Simulation summary

Within r2SCAN meta-GGA, Ga$_{2}$PSb [#8] is found to have a calculated density of 5.012 g/cm^3, a nearest-neighbor distance averaged over all atoms of 2.436 Å, an a of 13.53 Å, a b-axis length of 4.091 Å, a length of lattice vector c of 7.104 Å and an angle between the a and c axes of the conventional cell of 100.0 degrees.